Mg2(BO3)F (Pnma) by r²SCAN → average Mg Bader charge 1.78 e, average B Bader charge 2.42 e, average O Bader charge -1.68 e, average F Bader charge -0.92 e